DFT results

Q: What does transition-state theory on HSE06-D3(BJ)//r2SCAN+rVV10 give for the reaction Si-H* + TaCl5 → Si-TaCl4* + HCl (ligand exchange on a hydrogen-ended surface) on (2×1) dimer reconstruction of silicon (100) bearing one chemisorbed hydrogen atom on each dimer atom (in-plane supercell area of 1.18 nm²) (remark: not checked against measurements)?
A: The log10 of the barrier-crossing rate in s⁻¹ per vacant site from the gas phase at 200 °C and 1 Torr is -2.1, the log10 of the barrier-crossing rate in s⁻¹ per vacant site from the gas phase at 300 °C and 1 Torr is -1.6, the log10 of the barrier-crossing rate in s⁻¹ per vacant site from the gas phase at 400 °C and 1 Torr is -1.1, the log10 of the rate constant (s⁻¹) for reaction from the adsorbed state at 100 °C is -3.5, the log10 of the rate constant (s⁻¹) for reaction from the adsorbed state at 200 °C is 0.0 and the log10 of the rate constant (s⁻¹) for reaction from the adsorbed state at 300 °C is 2.3.

Task: estimate the transition-state theory on rev-vdW-DF2//r2SCAN+rVV10 result for the reaction SiH2Cl2(g) + Cl* → H* + SiHCl3(g) (exchange with a surface group; the two bonds swap partners) at a surface Ge atom on chlorine-passivated germanium (111) surface (A = 1.25 nm² per surface cell) (remark: not checked against measurements).
Answer: log10 r (r in s⁻¹ per free site), from the gas phase at 1 Torr and 300 °C -12.8, log10 r (r in s⁻¹ per free site), from the gas phase at 1 Torr and 400 °C -10.7, log10 r (r in s⁻¹ per free site), from the gas phase at 1 Torr and 500 °C -9.2, log10 of the rate constant in s⁻¹ from the adsorbed state at 300 °C -3.7, log10 of the rate constant in s⁻¹ from the adsorbed state at 400 °C -1.5 and log10 of the rate constant in s⁻¹ from the adsorbed state at 500 °C 0.2